non-SCC DFTB+LJ (tight binding) gives h-BN (P63/mmc) (-3% biaxial strain in the (0001) plane) an electron effective mass of 0.52 m_e.

DFT-PBEsol gives alpha-Mg3Sb2 (-0.75% (0001) biaxial strain) an energy relative to the unstrained cell of 0.941 meV/atom and a mean in-plane stress, positive in tension of -0.791 GPa.

DFT-PBE gives cubic Sr2NaO6Cl (No. 225) (remark: doubtful) a hole mass (harmonic mean over directions) of 1.491 m_e.

DFT-PBE predicts that tetragonal ordered Sn0.125Si0.875 (No. 121) has a hole mass (harmonic mean over directions) of 0.199 m_e, a shear modulus (Hill average) of 54.74 GPa, a Young's modulus (Hill average) of 133.5 GPa, an elastic constant C11 of 134.9 GPa and an elastic constant C12 of 51.26 GPa.

GW (G₀W₀@PBE) gives monoclinic Sn2GeSiO8 (No. 10) a calculated band gap of 3.3 eV.

DFT-PBE predicts that trigonal Nb3Ti3C4 (No. 156) has a density of states within about 0.2 eV of the Fermi level of 0.608 states/eV per atom.

Experimentally, RbF (Fm-3m) has a longitudinal speed of sound of 3.416 km/s (rock salt, 295 K, Hill average of single-crystal constants, ultrasonic pulse), a transverse speed of sound of 1.82 km/s (rock salt, polycrystal) and a Debye temperature of 216 K (NaCl structure, 298 K, from Debye-Waller factors, X-ray/neutron diffraction or Mossbauer). MACE-MPA-0 (machine-learned potential) predicts that rock-salt RbF (Fm-3m) has a longitudinal speed of sound in a polycrystal of 3.294 km/s, a transverse speed of sound in a polycrystal of 1.859 km/s and an elastic Debye temperature of 215.2 K.

PW91 predicts that rhombohedral LiAsO3 (No. 167) (+1.5% (0001) biaxial strain) has a calculated band gap of 2.5 eV.